Computed values

Dy3Li3Si2Ge (P-62m), on the lattice of Dy3Ag3Si2Ge | PBEsol | average distance from each atom to its closest neighbor 2.775 Å | average of the 12 shortest interatomic distances from the Li site 3.010 Å
Sc₂IrCo intermetallic (P4/mmm), P4/mmm order with 67% unlike pairs | PBEsol | volume 15.5 Å3/atom
Ti₂GaC MAX phase (P6₃/mmc), +3% biaxial strain in the (11-20) plane, other dimensions held | PBEsol | electronic density of states near the Fermi level (within about 0.2 eV) 0.339 states/eV per atom | E_strain 23.68 meV/atom | half-trace of the in-plane stress tensor (compression negative) 9.772 GPa
Ga₄NP₂As (P3m1) | GFN1-xTB (tight binding) | volume 20.5 Å3/atom
Sr3NiBi2O9 (P-3m1) | MACE-MPA-0 (machine-learned potential) | softest optical mode frequency at q = 0 (negative if unstable) -159.3 cm-1
niobium selenide (Nb₃Se₂) (I4/mmm) | LDA (remark: doubtful: it includes the strain energy of another functional's geometry) | E_f -0.63 eV atom⁻¹
platinum gold oxide (PtAuO₂) (P2/m) | vdW-DF2 | compression modulus 71 GPa
C6H6Se6 (P21/c) | r2SCAN+SOC (remark: doubtful: it includes the strain energy of another functional's geometry) | E_f 0.18 eV atom⁻¹
Mg₂Hg₄Se₄TeS (Cm) | HSE06 | calculated Eg (direct) 0.909 eV | hole effective mass (harmonic mean over directions) 0.237 m_0
CdGeO₃ perovskite | HSE06 | calculated Eg (direct) 2.895 eV
lithium bismuth niobium oxide (LiBi₄Nb₃O₁₄) (C2/c) | CAM-B3LYP | calculated E_gap 6.89 eV [expt.: band gap = 3.0 eV]
Ni₂AgCu₂Al₅ intermetallic (C2/m) | EAM (force field) (remark: doubtful: it relaxed to a cell whose proportions differ from the given one's by over 8%) | compression modulus 86 GPa
tungsten silicide (W₃Si₂) (P4/mbm) | r2SCAN | a-axis length 6.563 Å | lattice parameter c 3.314 Å | mass density 14.14 g/cm3 | average distance from each atom to its closest neighbor 2.513 Å | shortest W–neighbor distance in the first coordination shell 2.529 Å | d_max from W to its first coordination shell 2.561 Å
NiIr2Cu3 (Pmmm) | PBEsol | mass density 14.32 g/cm3 | average distance from each atom to its closest neighbor 2.563 Å | a-axis length 2.587 Å | b lattice parameter 3.609 Å | lattice parameter c 7.870 Å | average of the 12 shortest interatomic distances from the Ir site 2.595 Å
orthorhombic CrB, +1.5% shear strain between [001] and [100] | HSE06 | electronic density of states near the Fermi level (within about 0.2 eV) 0.414 states/eV per atom | average vF 4.891 10⁵ m/s | E_strain 1.801 meV/atom | τ_shear 4.778 GPa
magnesium platinum gallium germanide (Mg₃PtGa₃Ge₂) (P6̄2m) | PET-MAD-S 1.6 (machine-learned potential) | softest optical mode frequency at q = 0 (negative if unstable) 49.72 cm-1
Na₂Cd₂PSb (R3m) | r2SCAN | compression modulus 43 GPa
strontium ruthenium sulfide (Sr₃RuS₆) (R3̄c) | PBEsol | volume 21.2 Å3/atom
GaAl₅P₄Sb₂ (Cm) | PET-OMAD-S+D3(BJ) (machine-learned potential) | Debye temperature derived from elastic moduli 365.6 K
EuAg₂Cu₉ intermetallic (P6₃/mmc) | PBE+U | largest atomic spin magnetic moment 6.700 Bohr magnetons
SiTe (Cmc2₁) | rev-vdW-DF2 (remark: doubtful) | hole effective mass (harmonic mean over directions) 0.435 m_0
Ni₃AgPb₂Bi intermetallic (Cm) | MACE-MPA-0 (machine-learned potential) (remark: without LO-TO splitting) | ω_max(Γ) 165 cm-1
titanium tin selenide (TiSn₂Se₆), nanosheet, +2% biaxial strain in its plane | r2SCAN | average distance from each atom to its closest neighbor 2.658 Å | vertical height h between the lowest and highest atoms 3.113 Å | shortest Ti–neighbor distance in the first coordination shell 2.611 Å | d_max from Ti to its first coordination shell 2.632 Å
manganese germanide (MnGe) (Pm3̄m) | SCAN | total magnetic moment per atom 1.89 Bohr magnetons per atom [expt.: MnGe (B20, P213): saturation moment per atom = 0.95 μB (in a saturating field, 5 K, approximate; field-induced technical saturation above about 13 T, helimagnet, magnetization curves)]